Relaxed structures from a DFT study of interstitial H near the interface of Al2O3 on Al0.25Ga0.75N(0001)

They can include metastable forms and reference structures, such as a clean host or a free molecule. Learned potentials proposed many of the starting structures, and made any amorphous part.

A periodic cell (Al71Ga56H5N75O79, charge +1), relaxed in r2SCAN:
286
Lattice="11.4785 0 0 -0.4415 11.47 0 -0.3357 -0.4538 23.5157" pbc="T T T"
N 3.467 0.876 0.015
N 5.467 3.152 0.004
N 7.825 5.456 0.016
N 8.761 2.374 0.079
N 2.51 3.996 0.128
N 10.943 4.792 0.119
N 0.786 10.078 0.061
N 0.344 1.677 0.204
N 4.697 6.286 0.206
N 6.914 8.573 0.184
N 6.529 0.166 0.315
N 1.728 7.077 0.282
N 10.021 7.819 0.325
N 3.942 9.328 0.257
N 9.106 10.912 0.325
Al 5.142 1.435 0.732
Ga 2.167 2.173 0.733
Ga 10.476 3.008 0.762
Ga 4.291 4.474 0.782
Ga 1.211 5.255 0.819
Ga 9.548 5.97 0.808
Ga 6.528 6.733 0.776
Ga 2.548 10.612 0.763
Ga 10.949 11.329 0.81
Al 8.283 0.718 0.87
Al 3.477 7.576 0.853
Ga 0.339 8.34 0.855
Ga 8.658 9.079 0.901
Al 5.661 9.826 0.864
H 7.523 3.828 1.938
N 5.164 1.393 2.674
N 2.149 2.166 2.706
N 10.509 2.965 2.712
N 4.31 4.487 2.734
N 6.522 6.789 2.735
N 3.394 7.555 2.738
N 5.656 9.893 2.748
N 2.544 10.664 2.723
N 8.238 0.69 2.753
N 1.229 5.301 2.767
N 9.599 6.007 2.764
N 0.387 8.301 2.794
N 8.717 9.085 2.816
N 10.942 11.367 2.752
N 7.416 3.735 2.941
Al 6.5 0.182 3.347
Al 3.433 0.923 3.346
Ga 0.367 1.69 3.365
Ga 8.783 2.425 3.431
Ga 5.587 3.177 3.364
Ga 2.535 3.973 3.358
Ga 10.942 4.745 3.397
Ga 4.747 6.283 3.367
Al 1.677 7.043 3.385
Ga 10.068 7.806 3.388
Ga 6.943 8.581 3.412
Ga 3.863 9.362 3.355
Ga 0.802 10.11 3.403
Ga 9.159 10.881 3.397
Ga 7.845 5.573 3.451
N 6.521 0.178 5.245
N 3.404 0.892 5.259
N 0.311 1.719 5.319
N 5.639 3.209 5.304
N 2.541 3.973 5.305
N 4.795 6.312 5.319
N 1.662 7.032 5.279
N 10.033 7.834 5.337
N 3.837 9.384 5.303
N 0.822 10.123 5.346
N 9.168 10.833 5.348
N 8.791 2.462 5.361
N 10.923 4.701 5.352
N 7.813 5.556 5.371
N 6.985 8.559 5.36
Ga 5.172 1.42 5.922
Ga 7.414 3.729 5.946
Ga 4.314 4.507 5.911
Al 6.521 6.813 5.942
Ga 3.425 7.579 5.926
Ga 0.346 8.325 5.947
Al 8.732 9.081 5.94
Ga 5.629 9.866 5.924
Al 2.548 10.628 5.934
Ga 11.386 -0.087 5.971
Ga 8.282 0.664 5.955
Ga 2.098 2.186 5.957
Al 10.513 2.954 5.977
Ga 1.221 5.253 5.963
Ga 9.617 6.029 5.955
N 4.27 4.493 7.845
N 6.53 6.809 7.819
N 8.753 9.094 7.834
N 2.567 10.603 7.831
N -0.058 -0.055 7.926
N 8.285 0.698 7.903
N 5.161 1.44 7.866
N 2.059 2.223 7.93
N 10.503 2.901 7.879
N 7.441 3.695 7.889
N 1.253 5.222 7.935
N 9.623 6.01 7.886
N 3.431 7.621 7.875
N 0.348 8.313 7.893
N 5.584 9.873 7.87
Ga 4.755 6.298 8.43
Ga 6.502 0.187 8.518
Ga 3.396 0.917 8.521
Al 8.752 2.442 8.48
Ga 5.628 3.232 8.454
Al 2.573 3.965 8.49
Ga 10.911 4.716 8.525
Ga 7.84 5.522 8.483
Ga 1.678 7.05 8.517
Ga 10.059 7.794 8.522
Ga 6.963 8.618 8.455
Al 3.855 9.375 8.48
Ga 0.809 10.092 8.545
Ga 9.197 10.878 8.515
Al 0.334 1.683 8.556
N 4.766 6.276 10.344
N 8.78 2.461 10.361
N 5.606 3.267 10.387
N 2.654 3.975 10.399
N 7.813 5.532 10.427
N 6.94 8.693 10.386
N 3.855 9.411 10.376
N 6.463 0.2 10.477
N 3.369 0.886 10.488
N 0.305 1.677 10.502
N 10.879 4.692 10.492
N 1.693 7.026 10.489
N 10.062 7.758 10.465
N 0.85 10.043 10.51
N 9.215 10.881 10.459
Ga 7.408 3.711 10.926
Ga 1.238 5.196 10.899
Ga 5.125 1.509 11.036
Al 4.384 4.559 10.992
Ga 6.503 6.859 10.966
Ga 3.494 7.595 10.983
Ga 8.747 9.105 11.011
Al 5.597 9.902 10.997
Ga 8.281 0.68 11.079
Ga 2.086 2.224 11.072
Al 10.462 2.925 11.054
Al 2.553 10.596 11.119
Ga -0.059 -0.186 11.194
Ga 9.542 6.006 11.178
Ga 0.341 8.255 11.151
H 8.314 0.688 12.613
O 4.747 4.762 12.749
O 1.171 4.983 12.729
O 6.597 7.328 12.734
O 5.343 9.892 12.735
O 7.344 3.361 12.759
O 3.869 7.469 12.787
O 9.066 8.958 12.832
O 4.738 2.018 12.854
O 10.414 2.969 12.88
O 2.593 10.785 12.915
O 1.868 2.412 12.995
O 9.007 6.101 13.009
O -0.246 10.729 13
O 0.234 7.875 13.053
Al 5.693 3.387 13.62
Al 8.156 7.639 13.558
Al 8.771 2.841 13.748
Al 0.521 3.554 13.673
Al 5.32 8.277 13.698
Al 3.985 6.02 13.807
Al 0.839 6.371 13.782
Al 4.173 10.719 13.827
Al 10.575 9.19 13.948
Al 3.321 2.161 13.985
Al 1.141 11.159 14.192
O 8.692 1.28 14.642
O -0.358 5.354 14.606
O 2.401 6.166 14.662
O 5.544 0.389 14.816
O 4.134 3.546 14.831
Al 9.338 5.695 14.786
O 6.961 8.552 14.759
O 5.098 6.76 14.926
O 4.239 9.293 14.865
O 3.089 0.695 15.007
O 9.601 7.593 14.985
O 0.429 0.796 15.079
O 6.677 2.907 15.087
O 9.032 3.943 15.057
O 0.758 9.652 15.124
O 9.474 10.181 15.128
Al 10.159 0.431 15.277
Al 7.039 1.087 15.433
O 0.856 3.346 15.411
O 7.529 5.846 15.52
Al 7.995 9.538 15.845
Al 6.508 7.224 16.008
Al 7.498 4.134 16.166
Al 4.507 0.747 16.344
Al -0.115 4.732 16.331
Al 2.35 6.345 16.426
O 7.267 11.008 16.417
Al 0.54 1.92 16.557
Al 4.34 3.863 16.566
Al 4.028 9.021 16.551
O 2.514 8.092 16.743
O 10.3 1.241 16.822
O 9.749 5.693 16.818
Al 0.997 9.115 16.771
O 0.745 6.115 16.913
Al 9.648 7.476 16.884
O 6.14 1.339 17.037
O 7.987 8.165 16.984
O 3.807 2.267 17.115
O 5.92 4.426 17.202
O 5.312 7.947 17.223
O 3.267 5.109 17.29
O 10.818 8.764 17.291
O 3.954 10.655 17.295
O -0.232 3.392 17.548
O 8.476 3.705 17.664
Al 7.148 0.286 17.927
O 1.509 1.333 18.013
Al 9.591 2.386 17.952
O 1.579 9.806 18.361
Al 9.089 5.258 18.53
O 8.446 1.125 18.685
Al 3.186 2.203 18.759
O 9.723 7.133 18.867
Al 5.059 7.58 18.939
Al 5.877 4.559 19.001
Al 10.266 9.178 18.961
Al 1.514 -0.101 19.105
O 5.892 10.718 19.106
O 2.089 3.596 19.193
Al 2.91 5.222 19.224
O 8.671 10.017 19.182
Al 4.072 10.567 19.203
O -0.634 10.901 19.151
Al 0.258 3.365 19.331
O 4.638 5.914 19.292
O 3.742 8.732 19.273
O 1.692 6.566 19.369
Al 9.843 0.357 19.508
O 3.386 0.519 19.464
O 10.527 2.06 19.496
O 4.812 3.169 19.505
O 10.648 4.856 19.476
O 7.515 5.137 19.535
Al 1.946 8.368 19.525
Al -0.175 6.579 19.678
Al 7.1 9.595 19.71
O 6.486 8.003 19.805
O 0.121 8.431 19.95
O 1.561 -0.349 21.017
O 9.307 0.486 21.247
O 0.534 3.524 21.215
O 3.043 5.016 21.169
O 3.977 10.543 21.199
Al 5.131 2.901 21.314
O 2.043 8.591 21.349
O 3.366 2.2 21.397
O 6.777 2.253 21.432
O 8.97 3.799 21.427
O 5.773 4.71 21.409
Al 7.591 5.079 21.409
Al 3.156 0.37 21.549
O 10.829 6.296 21.454
O 7.222 9.675 21.487
O 8.017 6.848 21.583
O 4.808 7.564 21.598
O 10.011 9.182 21.614
Al 0.462 9.506 21.624
Al 8.488 2.037 21.663
Al 10.613 4.492 21.723
Al 2.215 3.553 21.763
Al 6.611 7.99 21.75
Al 4.443 5.827 21.853
Al 3.661 8.931 21.907
Al 9.626 7.451 22.013
Al 8.741 10.373 22.023
H 0.013 1.2 22.698
H 6.213 -0.329 22.806
H 1.357 6.646 22.777
Ga 6.942 3.163 23.462

A periodic cell (Al71Ga56H5N75O79, charge +1), relaxed in r2SCAN:
286
Lattice="11.4785 0 0 -0.4415 11.47 0 -0.3357 -0.4538 23.5157" pbc="T T T"
N 3.485 0.883 0.012
N 8.727 2.399 0.128
N 5.58 3.17 0.054
N 2.53 3.999 0.117
N 10.946 4.798 0.099
N 7.842 5.492 0.068
N 0.798 10.09 0.056
N 0.355 1.684 0.187
N 4.708 6.286 0.2
N 6.916 8.587 0.181
N 3.939 9.324 0.246
N 6.521 0.151 0.284
N 1.729 7.081 0.269
N 10.035 7.842 0.323
N 9.119 10.91 0.308
Al 5.162 1.452 0.713
Ga 2.182 2.182 0.711
Ga 10.478 3.012 0.72
Ga 7.349 3.72 0.666
Ga 2.561 10.62 0.747
Al 8.282 0.699 0.753
Ga 4.322 4.461 0.76
Ga 1.219 5.254 0.787
Ga 9.569 5.997 0.797
Ga 6.532 6.757 0.77
Al 3.48 7.568 0.833
Ga 0.35 8.351 0.84
Al 5.653 9.822 0.844
Ga 10.96 11.341 0.778
Ga 8.658 9.084 0.877
H 7.454 1.557 2.494
N 8.111 0.772 2.675
N 5.168 1.38 2.675
N 2.153 2.172 2.692
N 10.55 2.992 2.687
N 7.41 3.708 2.693
N 4.317 4.487 2.725
N 1.244 5.311 2.746
N 6.516 6.794 2.73
N 3.386 7.552 2.724
N 5.634 9.86 2.737
N 2.54 10.67 2.715
N 10.933 11.392 2.733
N 9.604 6.018 2.759
N 0.381 8.313 2.787
N 8.7 9.114 2.802
Al 3.427 0.933 3.335
Ga 5.626 3.197 3.332
Ga 2.547 3.981 3.34
Ga 3.838 9.344 3.346
Al 6.397 0.104 3.382
Ga 0.381 1.712 3.357
Ga 8.838 2.614 3.426
Ga 10.97 4.779 3.379
Ga 7.823 5.511 3.356
Ga 4.742 6.282 3.351
Al 1.675 7.048 3.37
Ga 10.062 7.806 3.377
Ga 6.934 8.566 3.407
Ga 0.807 10.115 3.392
Ga 9.239 10.832 3.424
N 6.51 0.168 5.249
N 3.399 0.896 5.25
N 0.309 1.728 5.31
N 8.791 2.482 5.334
N 5.642 3.211 5.283
N 2.539 3.979 5.292
N 10.924 4.71 5.336
N 7.806 5.544 5.308
N 4.789 6.315 5.307
N 1.655 7.039 5.268
N 10.023 7.846 5.324
N 3.828 9.386 5.295
N 0.813 10.133 5.336
N 9.156 10.851 5.332
N 6.981 8.56 5.353
Ga 8.269 0.685 5.936
Ga 5.163 1.432 5.914
Ga 7.403 3.744 5.934
Ga 4.313 4.509 5.895
Ga 9.601 6.03 5.924
Al 6.522 6.803 5.913
Ga 3.42 7.578 5.92
Ga 0.34 8.329 5.939
Al 8.721 9.081 5.937
Ga 5.618 9.852 5.933
Al 2.543 10.633 5.928
Ga -0.086 -0.07 5.973
Ga 2.099 2.196 5.951
Al 10.519 2.968 5.973
Ga 1.222 5.26 5.955
N 4.269 4.496 7.832
N 6.532 6.808 7.797
N 8.75 9.104 7.824
N 2.563 10.608 7.824
N -0.063 -0.047 7.919
N 8.282 0.709 7.881
N 5.158 1.446 7.855
N 2.057 2.229 7.923
N 10.5 2.908 7.869
N 7.439 3.7 7.875
N 1.25 5.228 7.925
N 9.616 6.015 7.861
N 3.429 7.624 7.867
N 0.344 8.318 7.882
N 5.581 9.874 7.869
Ga 5.625 3.237 8.449
Ga 4.756 6.301 8.42
Ga 6.498 0.192 8.512
Ga 3.392 0.922 8.519
Al 8.749 2.45 8.475
Al 2.571 3.971 8.485
Ga 10.907 4.727 8.517
Ga 7.839 5.527 8.477
Ga 1.676 7.055 8.512
Ga 10.055 7.796 8.512
Ga 6.96 8.617 8.45
Al 3.85 9.378 8.479
Ga 0.805 10.095 8.543
Ga 9.191 10.886 8.512
Al 0.332 1.691 8.555
N 4.767 6.28 10.335
N 8.777 2.465 10.354
N 5.604 3.272 10.379
N 2.653 3.981 10.392
N 7.812 5.537 10.42
N 6.938 8.697 10.379
N 3.853 9.415 10.371
N 6.46 0.205 10.467
N 3.367 0.891 10.484
N 0.303 1.683 10.497
N 10.876 4.699 10.482
N 1.691 7.032 10.481
N 10.06 7.762 10.455
N 0.848 10.047 10.503
N 9.212 10.885 10.451
Ga 7.406 3.716 10.925
Ga 1.236 5.202 10.896
Ga 5.123 1.515 11.037
Al 4.383 4.564 10.991
Ga 6.502 6.863 10.966
Ga 3.493 7.598 10.981
Ga 8.746 9.108 11.009
Al 5.594 9.907 10.996
Ga 8.277 0.684 11.076
Ga 2.085 2.231 11.074
Al 10.459 2.931 11.053
Al 2.551 10.6 11.118
Ga -0.062 -0.182 11.193
Ga 9.54 6.011 11.18
Ga 0.338 8.259 11.15
H 8.306 0.682 12.609
O 4.749 4.767 12.747
O 1.17 4.994 12.724
O 6.6 7.34 12.73
O 5.339 9.903 12.733
O 7.342 3.366 12.755
O 3.873 7.474 12.782
O 9.069 8.959 12.828
O 4.737 2.026 12.852
O 10.411 2.978 12.876
O 2.592 10.785 12.91
O 1.872 2.427 12.991
O 9.007 6.105 13.008
O 0.235 7.877 13.048
O -0.245 10.729 12.993
Al 5.695 3.391 13.628
Al 8.159 7.644 13.562
Al 0.517 3.569 13.675
Al 5.322 8.288 13.701
Al 8.766 2.849 13.755
Al 3.99 6.027 13.807
Al 0.842 6.377 13.787
Al 4.17 10.733 13.835
Al 3.32 2.172 13.989
Al 10.577 9.191 13.953
Al 1.145 11.158 14.189
O 8.695 1.28 14.627
O -0.357 5.351 14.6
O 2.407 6.171 14.66
O 5.551 0.398 14.817
O 4.144 3.552 14.837
Al 9.34 5.7 14.795
O 6.968 8.559 14.759
O 5.105 6.77 14.922
O 4.242 9.302 14.867
O 3.102 0.693 14.997
O 9.606 7.597 14.987
O 0.444 0.802 15.065
O 6.689 2.913 15.087
O 9.036 3.949 15.061
O 0.754 9.649 15.12
O 9.479 10.191 15.123
Al 10.171 0.444 15.264
Al 7.049 1.087 15.439
O 0.867 3.355 15.408
O 7.531 5.851 15.521
Al 8.003 9.546 15.848
Al 6.513 7.23 16.012
Al 7.503 4.139 16.18
Al -0.112 4.742 16.335
Al 4.516 0.756 16.352
Al 2.356 6.353 16.428
O 7.27 11.014 16.418
Al 0.557 1.93 16.555
Al 4.35 3.87 16.579
Al 4.033 9.03 16.556
O 2.518 8.102 16.743
O 10.314 1.277 16.79
O 9.75 5.691 16.824
Al 0.995 9.117 16.772
O 0.74 6.143 16.889
Al 9.652 7.474 16.903
O 6.149 1.346 17.04
O 7.992 8.171 16.987
O 3.815 2.273 17.121
O 5.93 4.431 17.22
O 5.314 7.948 17.223
O 3.27 5.117 17.297
O 10.813 8.777 17.298
O 3.954 10.663 17.298
O -0.208 3.412 17.555
O 8.485 3.704 17.672
Al 7.158 0.297 17.937
O 1.518 1.332 18.001
Al 9.608 2.387 17.953
O 1.576 9.812 18.362
Al 9.079 5.25 18.556
O 8.482 1.111 18.66
Al 3.253 2.23 18.793
O 9.728 7.119 18.87
Al 5.067 7.578 18.941
Al 5.888 4.545 19.035
Al 10.278 9.204 18.969
Al 1.521 -0.084 19.1
O 5.9 10.707 19.092
O 2.104 3.591 19.216
Al 2.924 5.221 19.239
O 8.684 10.018 19.223
Al 4.084 10.572 19.209
O -0.631 10.921 19.175
Al 0.278 3.357 19.334
O 4.649 5.917 19.312
O 3.747 8.731 19.272
O 1.689 6.562 19.36
O 3.4 0.529 19.476
O 10.553 2.061 19.486
O 4.787 3.189 19.52
O 10.64 4.838 19.513
Al 1.949 8.366 19.517
Al 9.848 0.389 19.554
O 7.521 5.126 19.571
Al -0.176 6.576 19.687
Al 7.104 9.597 19.713
O 6.496 8.003 19.804
O 0.123 8.433 19.947
O 1.579 -0.345 21.02
O 6.704 1.982 21.218
O 0.542 3.511 21.222
O 3.034 5.038 21.174
O 3.986 10.531 21.196
O 9.294 0.521 21.287
O 2.045 8.583 21.343
O 3.409 2.203 21.436
Al 5.218 2.848 21.385
O 5.787 4.666 21.429
Al 3.181 0.376 21.536
O 8.925 3.767 21.462
Al 7.581 5.042 21.495
O 10.828 6.291 21.459
O 7.228 9.668 21.491
O 8.015 6.834 21.606
O 4.82 7.552 21.599
O 10.024 9.183 21.617
Al 0.473 9.51 21.612
Al 8.333 2.039 21.735
Al 2.235 3.551 21.744
Al 10.588 4.466 21.682
Al 6.619 7.983 21.741
Al 4.462 5.806 21.841
Al 3.667 8.917 21.891
Al 9.627 7.449 22.006
Al 8.751 10.378 21.992
H 0.021 1.211 22.68
H 6.165 -0.334 22.773
H 1.357 6.652 22.763

A periodic cell (Al71Ga56H5N75O79, charge -1), relaxed in r2SCAN:
286
Lattice="11.4785 0 0 -0.4415 11.47 0 -0.3357 -0.4538 23.5157" pbc="T T T"
N 3.47 0.88 0.013
N 2.562 4.005 0.141
N 10.972 4.783 0.131
N 4.631 6.344 0.122
N 0.791 10.093 0.065
N 0.351 1.685 0.21
N 8.702 2.409 0.161
N 6.903 8.555 0.197
N 6.534 0.138 0.323
N 1.704 7.086 0.291
N 10.038 7.853 0.328
N 3.934 9.341 0.258
N 9.102 10.917 0.34
Al 5.168 1.437 0.698
Ga 2.184 2.195 0.728
Ga 7.275 3.792 0.704
Ga 10.453 3.003 0.757
Ga 4.434 4.494 0.78
Ga 1.243 5.243 0.818
Ga 9.588 6.001 0.795
Ga 6.501 6.641 0.79
Al 3.46 7.583 0.829
Ga 2.552 10.627 0.762
Ga 10.945 11.341 0.809
Al 8.272 0.729 0.885
Ga 0.339 8.358 0.859
Ga 8.638 9.075 0.901
Al 5.663 9.809 0.865
H 6.077 4.966 1.382
N 5.165 1.395 2.661
N 2.142 2.159 2.708
N 10.516 2.959 2.716
N 7.429 3.685 2.742
N 3.387 7.555 2.729
N 2.544 10.666 2.728
N 8.237 0.669 2.768
N 4.267 4.474 2.773
N 1.223 5.3 2.773
N 9.598 6.007 2.76
N 6.52 6.828 2.777
N 0.384 8.303 2.804
N 8.719 9.086 2.822
N 5.65 9.894 2.755
N 10.942 11.365 2.756
Al 6.493 0.186 3.334
Al 3.441 0.932 3.331
Ga 5.636 3.201 3.316
Ga 4.748 6.272 3.346
Ga 3.862 9.356 3.343
Ga 0.362 1.69 3.355
Ga 8.744 2.453 3.374
Ga 2.523 3.965 3.358
Ga 10.934 4.741 3.378
Ga 7.811 5.492 3.354
Al 1.675 7.039 3.375
Ga 10.056 7.797 3.38
Ga 6.945 8.586 3.416
Ga 0.801 10.111 3.398
Ga 9.157 10.881 3.39
N 6.514 0.176 5.244
N 3.401 0.891 5.257
N 0.308 1.713 5.321
N 8.787 2.459 5.341
N 5.638 3.207 5.29
N 2.526 3.967 5.319
N 10.918 4.698 5.348
N 7.805 5.538 5.322
N 4.786 6.311 5.319
N 1.658 7.03 5.279
N 10.027 7.831 5.339
N 3.833 9.381 5.303
N 0.82 10.121 5.35
N 6.985 8.565 5.376
N 9.168 10.83 5.352
Ga 8.28 0.669 5.93
Ga 5.171 1.426 5.902
Ga 2.092 2.181 5.949
Ga 7.412 3.724 5.913
Ga 4.311 4.501 5.884
Ga 9.597 6.018 5.92
Al 6.524 6.802 5.905
Ga 3.424 7.575 5.915
Ga 0.34 8.32 5.934
Al 8.73 9.08 5.934
Ga 5.626 9.866 5.915
Al 2.547 10.627 5.923
Ga 11.383 -0.089 5.961
Al 10.503 2.949 5.955
Ga 1.211 5.249 5.953
N 4.266 4.49 7.835
N 6.53 6.802 7.801
N 8.752 9.091 7.834
N 2.564 10.601 7.829
N -0.061 -0.057 7.925
N 8.281 0.696 7.894
N 5.156 1.439 7.859
N 2.055 2.219 7.933
N 10.498 2.897 7.87
N 7.437 3.692 7.876
N 1.246 5.221 7.935
N 9.614 6.006 7.869
N 3.428 7.619 7.874
N 0.344 8.309 7.889
N 5.579 9.871 7.869
Ga 5.625 3.231 8.437
Ga 4.755 6.293 8.411
Ga 6.958 8.612 8.439
Ga 6.497 0.186 8.505
Ga 3.393 0.915 8.514
Al 0.329 1.681 8.547
Al 8.746 2.441 8.464
Al 2.57 3.963 8.477
Ga 10.903 4.714 8.509
Ga 7.835 5.517 8.466
Ga 1.676 7.048 8.507
Ga 10.055 7.785 8.508
Al 3.852 9.373 8.473
Ga 0.805 10.088 8.535
Ga 9.191 10.877 8.503
N 4.765 6.273 10.335
N 8.774 2.459 10.352
N 5.6 3.265 10.379
N 2.651 3.974 10.391
N 7.809 5.53 10.42
N 6.934 8.693 10.377
N 3.852 9.41 10.372
N 6.456 0.2 10.47
N 3.365 0.883 10.487
N 0.3 1.675 10.499
N 10.872 4.69 10.483
N 1.691 7.025 10.485
N 10.059 7.752 10.458
N 0.849 10.039 10.504
N 9.211 10.876 10.451
Ga 7.402 3.708 10.918
Ga 1.233 5.195 10.888
Ga 5.12 1.51 11.034
Al 10.455 2.923 11.048
Al 4.38 4.557 10.986
Ga 6.5 6.859 10.959
Ga 3.493 7.592 10.974
Ga 8.744 9.1 11.002
Al 5.592 9.902 10.993
Ga 8.277 0.677 11.067
Ga 2.082 2.224 11.068
Ga 0.337 8.251 11.147
Al 2.55 10.593 11.116
Ga -0.063 -0.191 11.185
Ga 9.537 6.002 11.177
H 8.308 0.677 12.601
O 4.739 4.758 12.749
O 1.167 4.986 12.718
O 6.598 7.334 12.727
O 5.337 9.902 12.735
O 7.332 3.358 12.754
O 3.875 7.475 12.778
O 9.065 8.95 12.824
O 4.729 2.022 12.855
O 10.403 2.968 12.873
O 2.59 10.777 12.914
O 1.87 2.422 12.988
O 9.001 6.096 13.011
O 0.233 7.867 13.049
O -0.247 10.714 12.986
Al 5.688 3.384 13.633
Al 8.157 7.635 13.561
Al 0.51 3.563 13.67
Al 5.324 8.285 13.701
Al 8.757 2.844 13.751
Al 3.99 6.027 13.801
Al 0.836 6.365 13.785
Al 4.167 10.729 13.84
Al 3.313 2.17 13.996
Al 10.571 9.181 13.952
Al 1.137 11.153 14.186
O 8.679 1.271 14.618
O -0.365 5.331 14.587
O 2.408 6.167 14.647
O 5.54 0.399 14.823
O 4.145 3.542 14.85
Al 9.334 5.692 14.803
O 6.965 8.553 14.756
O 5.104 6.766 14.917
O 4.246 9.298 14.871
O 3.091 0.692 15
O 0.43 0.803 15.04
O 9.606 7.593 14.983
O 6.682 2.909 15.093
O 9.023 3.942 15.056
O 0.744 9.648 15.119
O 9.469 10.187 15.114
Al 10.161 0.441 15.251
Al 7.041 1.082 15.445
O 0.875 3.348 15.397
O 7.521 5.842 15.524
Al 7.999 9.54 15.849
Al 6.509 7.226 16.018
Al 7.494 4.132 16.194
Al -0.109 4.734 16.328
Al 4.506 0.759 16.368
Al 2.359 6.357 16.416
O 7.262 11.006 16.416
Al 0.553 1.92 16.546
Al 4.354 3.866 16.599
Al 4.03 9.03 16.565
O 2.513 8.105 16.721
O 10.304 1.279 16.767
O 9.749 5.687 16.805
Al 0.986 9.114 16.773
O 0.737 6.15 16.851
Al 9.652 7.47 16.911
O 6.151 1.339 17.046
O 7.988 8.159 16.975
O 3.815 2.271 17.144
O 5.934 4.422 17.247
O 5.308 7.94 17.222
O 3.274 5.128 17.282
O 10.801 8.785 17.294
O 3.953 10.662 17.296
O -0.209 3.401 17.537
O 8.495 3.696 17.665
Al 7.163 0.291 17.945
O 1.498 1.296 17.961
Al 9.618 2.379 17.951
O 1.561 9.801 18.358
O 8.496 1.104 18.649
Al 9.085 5.243 18.553
Al 3.289 2.244 18.842
O 9.728 7.122 18.85
Al 5.064 7.586 18.953
Al 10.267 9.205 18.977
Al 1.515 -0.085 19.089
Al 5.893 4.548 19.088
O 5.896 10.71 19.097
O 2.096 3.593 19.16
Al 2.912 5.219 19.235
O 3.733 8.736 19.243
O 8.671 10.018 19.204
Al 4.079 10.572 19.221
O -0.64 10.917 19.179
Al 0.28 3.37 19.331
O 4.639 5.922 19.308
O 1.68 6.569 19.341
O 3.389 0.518 19.45
O 10.571 2.057 19.475
O 4.789 3.186 19.531
O 10.659 4.853 19.459
Al 1.939 8.369 19.526
Al 9.847 0.392 19.575
O 7.543 5.13 19.565
Al -0.186 6.573 19.694
Al 7.101 9.604 19.734
O 6.502 8.01 19.789
O 0.112 8.426 19.954
O 1.57 -0.349 21.011
O 3.027 5.027 21.139
O 6.738 2.006 21.154
O 0.554 3.538 21.211
O 3.968 10.535 21.188
O 9.293 0.524 21.298
O 2.042 8.589 21.344
O 3.358 2.195 21.379
Al 5.236 2.828 21.433
O 8.961 3.753 21.443
O 5.795 4.688 21.39
Al 7.613 5.054 21.509
O 10.807 6.278 21.455
O 7.22 9.677 21.503
Al 3.159 0.378 21.554
O 8.024 6.869 21.569
O 4.815 7.583 21.556
O 10.013 9.201 21.619
Al 0.462 9.519 21.631
Al 10.599 4.453 21.743
Al 8.329 2.046 21.782
Al 2.24 3.559 21.783
Al 4.448 5.827 21.804
Al 6.618 7.986 21.773
Al 3.663 8.928 21.912
Al 9.623 7.46 22.017
Al 8.735 10.394 22.038
H 0.007 1.208 22.703
H 6.238 -0.336 22.813
H 1.337 6.644 22.785
N 5.224 2.641 23.444
N 7.593 5.056 23.494
